We ran rev-vdW-DF2 on Nb$_3$B$_4$ (space group Immm, #71) and found that its maximum phonon frequency without LO-TO splitting is 741 cm⁻¹, its E$_{ZPE}$ is 0.079 eV/atom and its S$_{vib}$ at 298 K per mole of formula units is 101.4 J/(mol K).
When CO adsorbed on Mo(110) precovered with 11.4 O per nm² (1.75 nm² cell) is calculated with RPBE//rev-vdW-DF2 (remark: the same calculation in rev-vdW-DF2 missed its lab check on clean surfaces; the layer rearranges into a higher form than its reference, and a lower one may exist; the layer has a lower arrangement that the search missed), the chemisorption or physisorption energy (negative if bound) is -0.49 eV.
We ran HSE06 on the tungsten interstitial in 4H-silicon carbide (total magnetization (μB): 0 for q = +2, 1 for q = +1) (remark: such values missed their lab check) and found that its structural relaxation energy of the q = +2 state from the atomic positions of the q = +1 state is 0.43 eV, its HR factor, q = +2, starting at the q = +1 geometry is 16, its accepting-mode phonon energy ħΩ for charge state +2, along the +2/+1 configuration coordinate is 23 meV, its structural relaxation energy of the q = +1 state from the atomic positions of the q = +2 state is 0.46 eV, its HR factor, q = +1, starting at the q = +2 geometry is 13 and its accepting-mode phonon energy ħΩ for charge state +1, along the +2/+1 configuration coordinate is 29 meV.
We ran HSE06 ΔSCF on r²SCAN geometries on an O atom (neighbours In at 2.04 Å (which has 6 O), In at 2.08 Å (6 O), In at 2.19 Å (6 O)) in non-crystalline In–Ga–Zn oxide with [In]:[Ga]:[Zn] = 3:1:2 (pristine, quenched model 7) (remark: not checked against measurements; a learned potential made the glass) and found that its O 1s core-level shift (CLS) from the mean O binding energy in the pristine film is -0.39 eV.
We ran rev-vdW-DF2 on subsurface O_i in CuAl$_2$(001) (θ phase, Al termination) (4 O* per cell, areal density 5.5 nm⁻², weakest-binding one moved to its minimum-energy site 2.15–4.3 Å under the surface, other O* staying adsorbed) and found that its signed vertical distance of O above the clean slab's top atoms is -3.66 Å, its shortest d(O–Al) is 1.87 Å, its nearest-neighbor O–O distance between this atom and the rest of the layer is 5.86 Å and its QTAIM charge of O is -1.83 e.
We ran r²SCAN+rVV10 on the reaction [C4H9O3P]H* + MoCl5 → [C4H9O3P]MoCl4* + HCl at a full inhibitor layer of butylphosphonic acid (bound by BuPO3H2 → PC4H10O3* + ½ H2; 5.6 per nm²) on bare (100) face of TiN (in-plane cell area 1.78 nm²) (remark: not checked against measurements; from a constrained structure, not a true saddle) and found that its transition-state energy referenced to the reactants at infinite separation is 4.81 eV.
We ran r²SCAN on r²SCAN+rVV10 geometries on reacted CH2F2 (split into CH2F (on Si) and F (on Si)) on clean NiSi(010) surface (indexed in Pnma with b as the shortest axis) (areal coverage of 0.89 per square nanometer) (remark: the thin slab distorts; the surface is metastable, as it has a lower form; other products may be lower) and found that its work function after adsorption is 5.06 eV.
We ran HSE06 on oxygen vacancy with 2 incorporated hydrogen atoms near the interface of amorphous Al$_2$O$_3$ on amorphous InGaZnO$_4$ (2.0 Å from interface 1 on the amorphous Al$_2$O$_3$ side) (remark: one site in one model; a lower structure may be missing; the passivant doesn't stay bonded at the defect; includes a wider rearrangement of the stack; an unsure charge correction; its depth differs with its charge; not checked against measurements) and found that its binding energy of 2 H relative to free atoms (positive = bound), with the Fermi level at the valence band maximum of amorphous InGaZnO$_4$ is 10.33 eV, its binding energy of 2 H relative to free atoms (positive = bound), with the Fermi level at midgap of amorphous InGaZnO$_4$ is 7.71 eV and its E$_b$ relative to 2 free H atoms (positive if bound), E$_F$ at the CBM of a-InGaZnO$_4$ is 5.08 eV.
We ran rev-vdW-DF2//r²SCAN+rVV10 on the reaction [C4H10O3P]* + Mo(cht)(CO)3 → [C4H10O3P]Mo(cht)(CO)2* + CO (Mo(cht)(CO)3 = tricarbonyl(cycloheptatriene)molybdenum) at a full inhibitor layer of butylphosphonic acid (bound by BuPO3H2 + OH* → PC4H10O3* + H2O; 3.4 per nm²) on a-SiO$_2$ (4.1 OH/nm²) (in-plane cell area 1.45 nm²) (remark: not checked against measurements; one patch of a glass that a learned potential made; the separated products may be too high; the slab has a lower form) and found that its E(separated products) − E(separated reactants) is 1.47 eV.
We ran r²SCAN with semicore states on a Ga atom (bonded to 4 O at 1.80 to 1.85 Å) in amorphous In-Ga-Zn oxide (In:Ga:Zn = 1:3:2) (defect-free, quenched sample 2) (remark: such values missed their lab check; a learned potential made the glass) and found that its ⁷¹Ga QCC (C_Q) is -14.0 MHz.
We ran r2SCAN on the 105° (3 -1 -4)/(-1 -5 4) asymmetric grain boundary in C54-TiSi$_2$ (a-axis shortest, c-axis longest) (remark: not checked against measurements) and found that its GB energy is 1.46 J/m².
We ran r²SCAN+rVV10 on La_Zr at the 180° domain wall on (010) in polar orthorhombic ZrO$_2$ (space group Pca2_1) (tetragonal mode in phase across the wall, in-register polar layers, -1 charge state, defect position (0, 0, 0) in nonpolar parent cell units, one defect every 54 Å² of wall) and found that its shortest bond distance around La at the energetically preferred domain-wall site is 2.30 Å, its net atomic charge of La from Bader analysis, most stable site at the DW is 2.14 e, its shortest bond length of La in the energetically favored domain is 2.24 Å and its Q$_B$(La), lower-energy domain is 2.14 e.
When O_i in amorphous InGaZnO$_4$ (site hosting a peroxide anion at net defect charge 0, cation–O distances 1.95 and 2.06 Å (both Zn) for one atom, 1.90 Å (Ga) and 2.32 Å (In) for the other) is calculated with HSE06 (remark: a learned potential made the glass; not checked against measurements, and a related check on crystals missed; a single hole may be bound too weakly; one site in one model), the charge-state transition level (0/-1) under the CBM is -0.07 eV, the charge-state transition level (-1/-2) under the CBM is 1.53 eV, the charge-state transition level (0/-1) referenced to the VBM is 2.55 eV and the charge-state transition level (-1/-2) referenced to the VBM is 0.95 eV.
When gaseous CuCp(SMe2)⁺ (doublet, cation of: (cyclopentadienyl)(dimethyl sulfide)copper) is calculated with ωB97X-D3(BJ), the zero-point energy E$_{ZP}$ is 4.361 eV.
When an O atom (in C2H7HfO3; bonded to H and Hf) of the adsorbed product of the step O-Hf(OMe)3* + H2O → O-Hf(OH)(OMe)2* + MeOH (earlier: Hf(OMe)4 monomer binds at O-H and loses OMe as MeOH) on hydroxylated monoclinic HfO$_2$(-111) surface (2.3 terminal OH/nm², 2.3 bridging OH/nm²) (areal coverage of 0.76 per square nanometer) is calculated with PBEsol ΔSCF on r²SCAN+rVV10 geometries (remark: its lab check passed, but had no case like this; the product may have lower forms), the O 1s core-electron binding energy (CEBE) from the adsorbate-free substrate's vacuum level on a scale anchored to one measured line is 537.05 eV and the O 1s relative binding energy (substrate line set to zero) is 1.71 eV.
We ran PBEsol on the Y vacancy on Al/Y-terminated D019 Al3Y(0001) (unreconstructed surface) (remark: not checked against measurements; its lowest form is Al vacancy plus Al on Y's site; this ideal face wouldn't be stable in equilibrium) and found that its E$_{form}$^eff (T = 300 °C, vs. bulk crystal at exact stoichiometry) is 1.06 eV.
We ran HSE06-D3(BJ)//r²SCAN+rVV10 on the etch step (*Si)3SiF + ClF(g) → (*Si)2SiF2 + *SiCl (ClF breaking the Si-Si back bond) on Si(111), with one F on each top Si atom (1.15 nm² cell) (remark: not checked against measurements) and found that its adsorption energy before reaction (negative if bound) is -0.11 eV.
We ran scalar-relativistic Hartree-Fock on an isolated pair of neutral Cs and Ta atoms (lowest electronic state found, head-on collision, by centre-of-mass energy) (remark: not checked against measurements; lacks spin-orbit coupling, which matters here) and found that its apsis of the collision at 1 eV is 2.672 Å, its apsis of the collision at 3 eV is 2.288 Å, its apsis of the collision at 10 eV is 1.944 Å, its apsis of the collision at 30 eV is 1.634 Å and its apsis of the collision at 100 eV is 1.304 Å.
We ran rev-vdW-DF2 on SiF$_2$(CH$_3$)$_2$* on Ru(0001) (remark: this method missed its lab check) and found that its chemisorption or physisorption energy (negative if bound) is -0.40 eV and its formation energy (gas-phase reference states: CH$_4$, SiH$_4$, HF, H$_2$) is -2.72 eV.
When Re_Mo–H_ad defect pair in a free-standing trigonal-prismatic (2H) MoSe$_2$ monolayer is calculated with HSE06 (remark: the same atoms are lower as another defect; such sites, shapes and spins missed their lab check), the μ$_{spin}$, net, at charge 0 is 0.0 μB, the nearest-neighbour Re–Se distance in charge state 0 is 2.45 Å, the net Bader charge of Re in the 0 charge state is 0.60 e, the nearest-neighbour H–Se distance in charge state 0 is 1.53 Å, the vertical height of H above the outermost atomic layer of the monolayer, charge state 0 is 1.18 Å and the net Bader charge of H in the 0 charge state is -0.14 e.
We ran r²SCAN+rVV10 on initially bare GaN(10-10), after adsorbing 1.0 HF per nm² (0.99 nm² cell) (remark: from a provisional projection) and found that its avg. ICOHP (N–Ga back bonds, intact), before modification, surface N binding 1 added H is -7.05 eV and its mean ICOHP of the intact N–Ga back bonds after modification, for surface N bonded to 1 added H is -5.59 eV.
When the silver interstitial in diamond-cubic germanium (most stable configuration on the diffusion path) is calculated with r2SCAN (remark: this method missed its lab check), the V$_{rel}$ (q = +1, E$_F$ = VBM) is 19.2 Å^3 and the relaxation volume in charge state +1 with the Fermi level at the conduction band minimum is 26.7 Å^3.
When N in an interstitial site at the coincidence boundary between MoSi$_2$(110) (tetragonal) and SiC(111) (3C polytype, Si-terminated) (areal solute density 1/0.71 nm⁻², commensurate 4:9 surface cells, θ = 0.1°, ε(SiC) = -2%, -2.3%) is calculated with RPBE (remark: the same calculation in r2SCAN missed its lab check; an idealized interface, with no sites tried inside the SiC; includes a transfer of charge that parted faces wouldn't have), the Rice-Wang change in work of separation per solute atom, solute on the SiC fracture surface (negative if embrittling) is -0.28 eV.
When Mo migration by the interstitial mechanism in Nb2N (space group P-31m) is calculated with optB86b-vdW on r²SCAN geometries (remark: not checked against measurements; a lower, disordered structure isn't counted), the in-plane migration barrier, (001) plane is 1.24 eV, the migration energy for three-dimensional diffusion is 1.44 eV and the solution energy at the highest saddle point, relative to bulk Mo is 7.76 eV.